First-principles data

Within revPBE, RuO2 (space group P42/mnm) is found to have a m$_{spin}$(Ru) of 0.00 μB.